First-principles data

| formula | symmetry | system | theory | remark | result |
|---|---|---|---|---|---|
| dimerized Ge(100) slab (2×1 reconstruction, one terminal H per dimer atom) | - | band of the Ge-H stretch of GeH bonded to three Ge (one mode per cell) at the reacting site before the step Ge-H* + Hf(NEtMe)4 → Ge-NEtMe* + HfH(NEtMe)3, 1.3 nm² supercell | rev-vdW-DF2 | - | harmonic wavenumber 1965 cm-1 |
| amorphous In-Ga-Zn oxide (In:Ga:Zn = 10:1:1) | - | O atom (bonded to 2 In, 1 Ga and 1 Zn; to 3 In and 1 Ga without the defect; 4.00 Å from the defect) at interstitial H (charge +1; as a hydroxyl; nearest metals Zn at 2.5 Å, In at 2.7 Å, In at 2.8 Å, In at 2.8 Å and In at 3.4 Å) | LAK on r2SCAN geometries | such values missed their lab check; a learned potential made the glass | quadrupole coupling C_Q of ¹⁷O 2.81 MHz |
| the product complex of the gas-phase protolysis Rh(EtCp)(cod) + HI → Rh(cod)I + EtCpH | - | singlet; EtCpH: 1-ethylcyclopentadiene, cod: 1,5-cyclooctadiene | ωB97X-D3(BJ) | - | Rh-C distance (bond that the reaction breaks) 2.15 Å; Rh-C Mayer bond order (bond that the reaction breaks) 2.31; H-I distance (bond that the reaction breaks) 2.74 Å; H-I Mayer bond order (bond that the reaction breaks) 0.00; Rh-I distance (bond that the reaction forms) 2.72 Å; Rh-I Mayer bond order (bond that the reaction forms) 0.79 |
| conversion of adsorbed N2H4 to 2 NH2 adsorbates on acac/Ir(211) at a surface ligand density of 1.6 nm⁻² | - | 1.82 nm² cell, acac: acetylacetonate | rev-vdW-DF2 | this method missed its lab check on clean surfaces' barriers; the layer rearranges into a higher form than its reference, and a lower one may exist; the layer has a lower arrangement that the search missed; the search may have missed a lower arrangement of the layer | activation barrier from the adsorbed reactant 0.32 eV |
| initially bare amorphous Al2O3, after adsorbing 9.9 HBr per nm² | - | 1.11 nm² cell | r2SCAN+rVV10 | a rebuilt layer, which a real surface needn't reach; one patch of a glass that a learned potential made | number of broken back bonds in the cell 14 |
| gas-phase dissociative ionization e⁻ + Co(EtCp)(OH) → Co(OH) + EtCp⁺ + 2 e⁻ | - | - | PBE0-D3(BJ)//ωB97X-D3(BJ) | not checked against measurements; a ground state's spin is unsure | thermochemical threshold energy at 0 K 11.26 eV |
| zircon-type ZrSiO4 | - | N_O-N_O associate, +1 charge state, S = 1/2, symmetry close to C1 | r2SCAN on HSE06 geometries | a lower, rearranged state exists | net spin on all the N atoms 0.82 electrons; net spin on all the O atoms 0.10 electrons; net spin on all the Si atoms 0.04 electrons; net spin on all the Zr atoms 0.04 electrons |
| monoclinic HfO2 | P21/c | S_O-Si_Hf associate, net charge -1, electron spin 1/2, host O site with 4 bonds to Hf averaging 2.20 Å, symmetry close to C1 | DD-PBE0 on HSE06 geometries | this charge is never the stable one | net spin on all the Hf atoms 0.18 electrons; net spin on all the O atoms 0.28 electrons; net spin on all the S atoms 0.14 electrons; net spin on all the Si atoms 0.39 electrons |
| Si-I | - | S_Si-Se_Si associate, charge +1, spin 1/2, about C3v symmetry, nucleus: Si with 4 Si at 2.35 to 2.37 Å, 3.79 Å from the atom with the most spin, mean of 6 alike | DD-PBE0 on HSE06 geometries | probably depends on the cell's size; sensitive to the k-mesh; the isotropic part lacks core polarization | isotropic ²⁹Si hyperfine coupling a -12.9 MHz; axial ²⁹Si hyperfine coupling b (A∥ = a + 2b) -0.55 MHz |
| near-interfacial V_O in an amorphous Al2O3/SiO2 bilayer, both layers amorphous | - | 6.1 Å into the amorphous SiO2 from interface 1, total charge 0, reaction: among the atoms of Si-Si + a free H atom, a step that forms Si-H | RPBE | one path at one site in one model; may include a change elsewhere in the stack; the start is hardly a minimum; not checked against measurements | energy of the initial state relative to the neutral site alone and a free H atom 0.09 eV |
| clean Sb-terminated Si(001)-(2×1) | - | neutral Te atom on Si's site, surface cell area 2.36 nm² | r2SCAN+rVV10 | this method missed its lab check; includes a rearrangement of the surface | segregation energy from the ninth atomic layer to the third atomic layer (under a dimer row) (negative if favourable) -0.24 eV; segregation energy from the ninth atomic layer to the fourth atomic layer (between the dimer rows) (negative if favourable) -0.12 eV |
| bilayer of α-In2Se3-type Ga2Te3 (fourfold side down) on α-In2Se3-type Ga2Te3 (fourfold side up) in AcBbA BaAcB stacking | - | stacking listed bottom to top, anions in uppercase | rev-vdW-DF2 | not checked against measurements; rough, as the gap is nearly or fully closed; a layer's own planes slip at some shifts, so it may keep its form only by symmetry | interlayer shear mode of rigid layers 10.4 cm-1; interlayer breathing mode of rigid layers 19.2 cm-1 |
| adsorbate-free RuAl(110) | - | ordered monolayer of the thiol C11H24S (R-SH → RS* + ½ H2, R = undecyl) | rev-vdW-DF2 | not checked against measurements; r2SCAN+rVV10's magnetism here may be an artefact; a small difference, which magnifies errors | reaction energy per added molecule (on going from 3.19 to 3.99 per nm², negative if favourable) -3.2 eV; reaction energy per added molecule (on going from 3.99 to 5.32 per nm², negative if favourable) -2.3 eV |
| trigonal LiNbO3 | - | F_i, optimal growth conditions for doping, F at -3.11 eV on a chemical-potential scale where the pure element is 0 | r2SCAN with HSE06 band edges | a lower state may be missing; the guest may have taken a host atom's site; not checked against measurements | formation energy with Fermi level at valence band top (charge +3) -2.47 eV; formation energy with Fermi level at valence band top (charge +2) -1.18 eV; formation energy with Fermi level at valence band top (charge +1) 0.36 eV |
| the reaction SiF2CH3* → SiFCH3* + F* on Si/Ti-terminated Ti5Si3(0001) | - | - | harmonic transition-state theory on optB88-vdW//rev-vdW-DF2 | the same calculation in rev-vdW-DF2 missed its lab check on barriers; the program warned about an electronic state | log10 of the forward rate constant in s⁻¹ (200 °C) 0.4; log10 of the forward rate constant in s⁻¹ (300 °C) 2.6; log10 of the forward rate constant in s⁻¹ (400 °C) 4.1; log10 of the backward rate constant in s⁻¹ (300 °C, per site at unit coverages) -3.4 |
| beryllium at the [1-10] tilt Σ3 (111) symmetric coincidence-site-lattice grain boundary in BCC Mo | - | solute concentration at the boundary of 1 atom/0.69 nm² | RPBE | only its sign in r2SCAN was checked against measurements | Rice-Wang change in the work of separation per solute atom (negative if embrittling) (solute at its most stable site on either fracture surface) 0.38 eV |
| clean θ-TaN(0001) slab terminated in Ta | - | ordered monolayer of the thiol C10H5F17S (R-SH → RS* + ½ H2, R = 1H,1H,2H,2H-perfluorodecyl), packing density 3.36 molecules/nm², 1 per supercell | BEEF-vdW on rev-vdW-DF2 geometries | not checked against measurements | work function of the uncoated surface 5.26 eV |
| Re atom inserted into amorphous TaN | - | inserted into the largest voids, then relaxed, average over sites | PBEsol on r2SCAN geometries | the same calculation in r2SCAN missed its lab check; a learned potential made the glass; the glass settled further at some sites; an estimate, as the glass settled further at some sites; single hops understate the barrier to diffusion | solution energy at the easiest hop's saddle (against bulk Re) 3.10 eV |
| Hf replacing Ga near the interface of an amorphous HfO2 layer on amorphous InGa3Zn2O8 | - | 0.7 Å from interface 2 in a-InGa3Zn2O8, coordinated by 4 O | HISS | one site in one model; shallow levels aren't counted | stable charge across the gap of amorphous InGa3Zn2O8 1 e |
| a-Al2O3-coated a-In3GaZn2O8 | - | Al atom (bonded to 3 O at 1.81 to 1.84 Å and 1 Al at 2.77 Å; 1.5 Å from the defect's centre; 2.0 Å into the amorphous Al2O3 from the interface) at an O vacancy (charge 0; 2.1 Å into the amorphous Al2O3 from the interface) in a stack | r2SCAN ΔSCF on HSE06 geometries | atoms' shifts narrowly missed their lab check; one small model of the interface; the frozen core made Al's shifts 12% off in test molecules | core-level Al 2p binding-energy shift (relative to the mean line inside the amorphous Al2O3 without the defect) -0.83 eV |
| zinc-blende CdS | F-43m | Ni_i, optimal growth conditions for doping, Ni at 0 eV on a chemical-potential scale where the pure element is 0 | r2SCAN with HSE06 band edges | a lower state may be missing; an unsure finite-size correction; not checked against measurements | formation energy with Fermi level at valence band top (charge +3) -0.28 eV |
| amorphous In-Zn-O with In:Zn = 1:1 | - | H on metal at an O vacancy holding two H (charge +2) | LAK on r2SCAN geometries | such values missed their lab check, which had only other elements; a learned potential made the glass; some sites aren't minima in HSE06; some sites include a lasting rearrangement of the glass | size of the quadrupole coupling C_Q of ²H (mean over 7 sites) 0.047 MHz; size of the quadrupole coupling C_Q of ²H (lowest of 7 sites) 0.038 MHz; size of the quadrupole coupling C_Q of ²H (highest of 7 sites) 0.062 MHz; scatter (1σ) of the size of the quadrupole coupling C_Q of ²H (over 7 sites) 0.008 MHz |
| oxidation of the Si–H bond in the silicon cluster model Si(SiH3)(OH)2–H by ClO⁻ in aqueous solution | - | 3 extra explicit H2O, [etchant] = 1 M, multistep oxidation pathway | PBE0-D3(BJ)/SMD//B3LYP-D4 | this method missed its lab check | Gibbs energy of the reactant complex relative to the separated reactants (25 °C) 4.5 kJ/mol; Gibbs energy of the first transition state relative to the separated reactants (Si-O forms, 25 °C) 34.2 kJ/mol; Gibbs energy of the intermediate relative to the separated reactants (adduct, 25 °C) 29.4 kJ/mol; Gibbs energy of the second transition state relative to the separated reactants (H-O forms, Si-H breaks and O-Cl breaks, 25 °C) 53.7 kJ/mol; Gibbs energy of the product complex relative to the separated reactants (25 °C) -420.8 kJ/mol |
| Al,Cl-codoped t-ZrO2 (P42/nmc) with 6.25% Al on the cation sublattice and 3.12% Cl on the anion sublattice | - | fully relaxed, single Zr30Al2O62Cl2 SQS | r2SCAN+rVV10 | not checked against measurements | mean optical permittivity 4.99 |
| decomposition of *Rh(CH2CHCH2)3 to *Rh(CH2CHCH2)2 and *CH2CHCH2 on CO-modified Rh(111) (CO coverage 7.6 nm⁻²) | - | 1.57 nm² surface supercell | harmonic transition-state theory on optB88-vdW//rev-vdW-DF2 | the same calculation in rev-vdW-DF2 missed its lab check on clean surfaces' barriers; an adsorbed state may be short-lived; the path may rise further; only an estimate, as no saddle converged; may be too fast, as any rise to the separated fragments isn't counted | log10 of the forward rate constant in s⁻¹ (200 °C) 9.5; log10 of the forward rate constant in s⁻¹ (300 °C) 10.1; log10 of the forward rate constant in s⁻¹ (400 °C) 10.4 |
| bare Co(0001) | - | band of the C-C stretch of CH bonded to two C (mixed with the bend of CH bonded to two C; bend of CH bonded to two C and two Co; the 3rd highest in wavenumber of 4 such; one mode per cell) at the reacting site after the step aniline → NHPh* + H* (aniline dissociates at a bond to H), 0.8 nm² cell | r2SCAN+rVV10 | the product may have lower forms | mean length of the stretching bonds 1.432 Å; Cartesian force constant between the bond's two atoms (along the bond) 26.1 eV/Å²; share of the named motion in the band 24 % |
| alpha-quartz SiO2 | P3221 | Hf on Si's site next to Zr on Si's site, charge +1, spin 1/2, about C1 symmetry, nucleus: Si with 4 O at 1.60 to 1.62 Å, 3.28 Å from the atom with the most spin | DD-PBE0 on HSE06 geometries | - | net spin on the atom (in its Voronoi cell) 0.000 electrons |
| amorphous Ga-Zn-O with Ga:Zn = 1:5 | - | O atom (neighbours Ga at 1.84 Å (which has 4 O), Zn at 1.90 Å (3 O), Zn at 1.95 Å (4 O); 2.86 Å from the defect) at an O vacancy (charge 0; the missing O was bonded to 4 Zn; nearest metals Zn at 1.6 Å, Zn at 1.7 Å, Zn at 1.7 Å, Zn at 2.0 Å and Zn at 3.1 Å), 1 eV smearing, energy calibration from the experimental ZnO peak position | r2SCAN with half a core hole | not checked against measurements; a learned potential made the glass | peak cross-section of the O K-edge absorption (1st of 3 peaks) 1.02 Mb; peak cross-section of the O K-edge absorption (2nd of 3 peaks) 0.93 Mb; peak cross-section of the O K-edge absorption (3rd of 3 peaks) 0.65 Mb |
| ordered Hf0.5Zr0.5O2 | Pc | La_Zr-V_O associate, polar orthorhombic phase, Hf and Zr in alternate (001) planes, charge -3, on the O site with 2 Zr at 2.04 to 2.16 Å and 1 Hf at 2.13 Å, atom: Hf with 6 O at 2.05 to 2.51 Å, 2.0 Å from the defect | r2SCAN ΔSCF | such values missed their lab check, which had only other elements; the frozen core may make Hf's shifts 10 to 20% too large | core-level Hf 4f binding-energy shift (relative to the perfect crystal) -1.69 eV; initial-state part of the Hf 4f shift (relative to the perfect crystal) -0.84 eV; final-state (screening) part of the Hf 4f shift (relative to the perfect crystal) -0.85 eV |
| reactant adduct in the vapor-phase ligand-exchange step InF3 + BCl3 → InClF2 + BCl2F | - | singlet spin state | ωB97X-D3(BJ) | - | In-F distance (bond that the reaction breaks) 1.94 Å; In-F Mayer bond order (bond that the reaction breaks) 0.85; B-Cl distance (bond that the reaction breaks) 1.78 Å; B-Cl Mayer bond order (bond that the reaction breaks) 1.14; In-Cl distance (bond that the reaction forms) 2.69 Å; In-Cl Mayer bond order (bond that the reaction forms) 0.27 |
| pristine Al(111) | - | band of the rock of CH3 bonded to N (mixed with the motion of the slab's own bonds; Al-N stretch of N bonded to Al and two C; the 4th highest in wavenumber of 4 such; one mode per cell) at the reacting site after the step SiMe3(NMe2) → SiMe3* + NMe2*, 1.1 nm² supercell | r2SCAN+rVV10 | not checked against measurements; the product may have lower forms | infrared intensity (per cell, field normal to the surface) 0.7 km/mol |
| Al(CH3CH(CH2)CH3)(iPr-amd) adsorbed on Al-terminated NiAl(100) | - | iPr-amd: N,N'-diisopropylacetamidinate | rev-vdW-DF2 | - | work function change on adsorption (one adsorbate per 1.49 nm²) -0.68 eV; highest harmonic wavenumber of the adsorbate 3054 cm-1 |